DFT results

cubic CaMn₄Pd₃O₁₂ in #204 | GGA-PBE | maximum on-site magnetic moment 2.33 μ_B | μ0M 0.00 T | FM stabilisation energy against the most favourable competing order -68 meV per magnetic atom
Ba3CaNd2Zn12 in Imm2 | r2SCAN meta-GGA (remark: 4f moments left out) | magnetic moment 0.00 Bohr magnetons per atom